Computed values

Na4Ra3Sb4 in Immm
functional: r²SCAN+rVV10
states at Fermi level with spin-orbit coupling: 0.018 per eV per atom

Ba4NpTa3O12 in Im-3m
functional: r²SCAN
states at Fermi level with spin-orbit coupling: 0.30 per eV per atom

Y3Ir2PtIn3 in P-62m
functional: r²SCAN
states at Fermi level with spin-orbit coupling: 0.58 per eV per atom

ordered LaTe2Se0.5S0.5 in Amm2
functional: r²SCAN+rVV10
states at Fermi level with spin-orbit coupling: 0.16 per eV per atom

HfPt12Sn3 in P4/mmm
functional: r²SCAN
states at Fermi level with spin-orbit coupling: 0.30 per eV per atom

Cs3Tb2US6 in C2/m
functional: r²SCAN+rVV10
remark: 4f levels left out
states at Fermi level with spin-orbit coupling: 0.13 per eV per atom

MgNiSn3 in Cmmm
functional: r²SCAN
states at Fermi level with spin-orbit coupling: 0.32 per eV per atom

Ni2IrGa3 in P4/mmm
functional: r²SCAN
states at Fermi level with spin-orbit coupling: 0.35 per eV per atom

CaLaAu4 in I-4m2
functional: r²SCAN
states at Fermi level with spin-orbit coupling: 0.42 per eV per atom

Pd6ZnSb2 in P-62m
functional: r²SCAN
states at Fermi level with spin-orbit coupling: 0.31 per eV per atom

Sc4RuPt3 in P4/mmm
functional: r²SCAN
states at Fermi level with spin-orbit coupling: 0.49 per eV per atom
cohesive energy with spin-orbit coupling: 5.84 eV/atom

BaAlSn in P-6m2
functional: r²SCAN
states at Fermi level with spin-orbit coupling: 0.45 per eV per atom

MgPtAg in C2/m
functional: r²SCAN
states at Fermi level with spin-orbit coupling: 0.29 per eV per atom

CoPtGe in P21/m
functional: r²SCAN
states at Fermi level with spin-orbit coupling: 0.45 per eV per atom

La2MgPt4Si3 in P-4m2
functional: r²SCAN
states at Fermi level with spin-orbit coupling: 0.41 per eV per atom
cohesive energy with spin-orbit coupling: 5.52 eV/atom

NiPt6Ge in Fmmm
functional: r²SCAN
states at Fermi level with spin-orbit coupling: 0.76 per eV per atom